According to HSE06, interstitial Ag in alpha-Al2O3 (R-3c) (net spin 1 μB at charge 0 and 0 μB at charge -1, in a metastable form at charge 0) (remark: one charge is never the lowest (negative U); such values missed their lab check) has a Franck–Condon shift dFC in charge state 0, from the geometry of charge state -1 of 1.87 eV and a Franck–Condon shift dFC in charge state -1, from the geometry of charge state 0 of 1.72 eV.
According to r2SCAN, N on O's site in HfO2 (Pca21) (on the O site with 4 Hf neighbours at a mean 2.18 Å, net spin 1 μB at charge 0 and 0 μB at charge -1, in a metastable form at charge 0) (remark: such values missed their lab check) has a Franck–Condon shift dFC in charge state 0, from the geometry of charge state -1 of 0.95 eV, a Huang–Rhys factor on the q = 0 potential energy surface, starting from the q = -1 structure of 30, a ħω_eff, charge state q = 0, along the 0/-1 configuration coordinate of 25 meV, a Franck–Condon shift dFC in charge state -1, from the geometry of charge state 0 of 1.18 eV, a Huang–Rhys factor on the q = -1 potential energy surface, starting from the q = 0 structure of 36 and a ħω_eff, charge state q = -1, along the 0/-1 configuration coordinate of 28 meV.
According to HSE06, the H–F complex (H(i)–F(O)) in ZrHfO4 (Pc) (1Hf+2Zr-coordinated O site (mean 2.11 Å), net spin polarization 0 μB in the +2 charge state and 1 μB in the +1 charge state) (remark: one charge is never the lowest (negative U); the pair isn't bound at some charges; from an extrapolated curve; such values missed their lab check) has a Franck–Condon shift dFC in charge state +1, from the geometry of charge state +2 of 0.83 eV and a Huang–Rhys factor on the q = +1 potential energy surface, starting from the q = +2 structure of 19.
According to HISS, P on the Si site (PSi) in Si2N2O (Cmc2_1) (M_tot = 0 μ_B at q = +1, M_tot = 1 μ_B at q = 0) (remark: one charge is never the lowest (negative U); such values missed their lab check) has a Franck–Condon shift dFC in charge state +1, from the geometry of charge state 0 of 2.98 eV, a Huang–Rhys factor on the q = +1 potential energy surface, starting from the q = 0 structure of 53, a ħω_eff, charge state q = +1, along the +1/0 configuration coordinate of 53 meV, a ħω_eff, charge state q = 0, along the +1/0 configuration coordinate of 52 meV and a PL band width W(0 K) for hole capture by the 0 state of 0.90 eV.